## monoclinic titanium zirconium molybdenum selenide (Ti₂ZrMoSe₈) (space group C2/m, No. 12)
r2SCAN results
remark: doubtful: differences from other cells or methods may come from unequal k-meshes, smearings or other settings
spin polarisation near the Fermi level: 49.83 %